Si(110) with an overlayer of SiO2, O dangling bond (backed by one Si) (charge -1; 5.8 Å into the amorphous SiO2 from the interface; nearest its centre are O at 0.0 Å, Si at 1.6 Å and Si at 1.8 Å) in a stack / PBEsol on HSE06 geometries (remark: atoms' shifts narrowly missed their lab check; one small model of the interface; atoms move off their sites) / initial-state Si 2p BE with the defect minus that without it, for one atom 3.7 Å from the defect center -0.77 eV / initial-state O 1s BE with the defect minus that without it, for one atom 3.8 Å from the defect center -0.69 eV / initial-state O 1s BE with the defect minus that without it, for one atom 3.9 Å from the defect center -0.57 eV / initial-state Si 2p BE with the defect minus that without it, for one atom 4.0 Å from the defect center -0.70 eV / initial-state O 1s BE with the defect minus that without it, for one atom 4.0 Å from the defect center -0.59 eV